SiO2 on Si(001) (model 2), Si dangling bond (backed by three Si, a centre of the Pb family) near the interface, 1.1 Å into the Si from interface 1 / DFT-r2SCAN (remark: one site in one model; shallow levels aren't counted) / stable charge with the Fermi level at the VBM of Si: 0.00 e / stable charge with the Fermi level at the CBM of Si: -1 e